First-principles data

Ca3YB24 in Cmmm was studied in r²SCAN, where its imaginary part of the dielectric constant due to interband transitions at 3 eV equals 5.2 and its imaginary part of the dielectric constant due to interband transitions at 5 eV equals 8.5.

ZnGa6Al in Amm2, no. 38 was studied in r²SCAN, where its imaginary part of the dielectric constant due to interband transitions at 0.5 eV equals 115, its imaginary part of the dielectric constant due to interband transitions at 0.75 eV equals 64, its imaginary part of the dielectric constant due to interband transitions at 1 eV equals 54, its imaginary part of the dielectric constant due to interband transitions at 1.25 eV equals 55, its imaginary part of the dielectric constant due to interband transitions at 1.5 eV equals 51 and its imaginary part of the dielectric constant due to interband transitions at 2 eV equals 42.